Simulation summary

r²SCAN run on rhombohedral LaAlO3 (space group R-3c), N on O's site next to N on O's site finished: association energy for (N_O-N_O)³⁺ from N_O⁰ + N_O³⁺ (positive means attraction) = 3.73 eV, association energy for (N_O-N_O)⁺ from N_O⁰ + N_O⁺ (positive means attraction) = 1.86 eV, association energy for (N_O-N_O)²⁻ from N_O⁻ + N_O⁻ (positive means attraction) = -0.19 eV